{"formula": "ordered Cs1.25Rb0.75Te", "sg": "Pm, No. 6", "xc": "SCAN+rVV10", "energy of formation [eV/atom]": -1.18}